Computed values

According to Stillinger-Weber (force field), CdZn<sub>2</sub>HgSTe<sub>3</sub> (space group Amm2, orthorhombic) has a bulk elastic modulus of 57 GPa.